First-principles data

WMoC in P21/c
functional: r2SCAN meta-GGA
N(E_F): 0.50 per eV per atom

FeRhPd6 in P4/mmm, tetragonal
functional: r2SCAN meta-GGA
N(E_F): 0.94 per eV per atom

BaCaAu2P2 in P-3m1, trigonal
functional: r2SCAN meta-GGA
N(E_F): 0.080 per eV per atom

YNiGa3 in I-4m2, tetragonal
functional: r2SCAN meta-GGA
N(E_F): 0.46 per eV per atom

NaSrB12 in Fm-3m, cubic
functional: r2SCAN meta-GGA
N(E_F): 0.11 per eV per atom

Ba4SrGa5Sn in P-6m2, hexagonal
functional: r2SCAN meta-GGA
N(E_F): 0.29 per eV per atom

Ni7Rh in Fm-3m, cubic
functional: r2SCAN meta-GGA
N(E_F): 1.19 per eV per atom

CoGa3 in P4_2/mnm, tetragonal
functional: r2SCAN meta-GGA
N(E_F): 0.20 per eV per atom

Ca2Au5Zn4 in Immm, orthorhombic
functional: r2SCAN meta-GGA
N(E_F): 0.34 per eV per atom

HfCu5Al7 in Imm2
functional: r2SCAN meta-GGA
N(E_F): 0.22 per eV per atom

Zr10Sn7 in P-31m, trigonal
functional: r2SCAN meta-GGA
N(E_F): 0.55 per eV per atom

Zr3Ni2Ga4 in C2/m, monoclinic
functional: r2SCAN meta-GGA
N(E_F): 0.51 per eV per atom

La2Rh3ZnSn4 in P-4m2, tetragonal
functional: r2SCAN meta-GGA
N(E_F): 0.58 per eV per atom

VNi2Ru in P4/mmm
functional: r2SCAN meta-GGA
N(E_F): 0.45 per eV per atom

Zr5Pt in Cm, monoclinic
functional: r2SCAN meta-GGA
N(E_F): 1.19 per eV per atom

Sc5Mg2Ir2In in P4/mbm, tetragonal
functional: r2SCAN meta-GGA
N(E_F): 0.77 per eV per atom

FeRh4Zn3 in Pmmm, orthorhombic
functional: r2SCAN meta-GGA
N(E_F): 0.40 per eV per atom

MoPt2GeSi2 in Pmc2_1, orthorhombic
functional: r2SCAN meta-GGA
N(E_F): 0.19 per eV per atom

Sr4LaMg5 in P4/mmm, tetragonal
functional: r2SCAN meta-GGA
N(E_F): 0.86 per eV per atom

TiVN in P21/c
functional: r2SCAN meta-GGA
N(E_F): 0.46 per eV per atom

YAu7Zn5 in Imm2, orthorhombic
functional: r2SCAN meta-GGA
N(E_F): 0.32 per eV per atom

MgPd7Sb2 in I4/mmm, tetragonal
functional: r2SCAN meta-GGA
N(E_F): 0.29 per eV per atom

Rh3In2Sn2 in R-3m, rhombohedral
functional: r2SCAN meta-GGA
N(E_F): 0.25 per eV per atom

MgTi4InC2 in P-6m2, hexagonal
functional: r2SCAN meta-GGA
N(E_F): 0.45 per eV per atom